formula & space group & case & functional & E − E(Cc ordering) [meV atom⁻¹] \\
\hline
Hg$_3$SeTe$_2$ & Cm & chemically ordered, Imm2 & Stillinger-Weber (force field) & 0.287 \\